Simulation summary

According to PBE, HfTi3O8 (I-42m) (remark: doubtful: it includes the strain energy of another functional's geometry) has a mixing energy relative to HfO₂ and TiO₂ in the P42/nmc structure of -11.29 meV atom⁻¹.
At the PBE level, HfTiO4 (I41/a) (remark: doubtful: it includes the strain energy of another functional's geometry) shows a mixing energy relative to HfO₂ and TiO₂ in the P42/nmc structure of -64.97 meV atom⁻¹.